Simulation summary

| Formula | Case | Theory | Remark | Infrared intensity gained (per cell, as that of one line of the same height) [km/mol] |
|---|---|---|---|---|
| α-cristobalite SiO₂(101) surface with 4.9 single silanol groups per nm² | gain peak (mostly the O-H stretch of hydrogen-bonded OH bonded to Si) in the infrared difference spectrum (after less before, reacting groups only, field normal to the surface, 20 cm-1 line width) of the step O-HfI3* + NH3 → O-HfI2(NH2)* + HI (earlier: HfI4 binds at O-H and loses I as HI), 1.6 nm² cell | r²SCAN+rVV10 | not checked against measurements; the product may have lower forms | 310 |